{"compound": "Ba2Pt6InGa", "space_group": "R-3m", "method": "r2SCAN", "permittivity at 633 nm (ε1)": -2.3, "permittivity at 633 nm (ε2)": 16}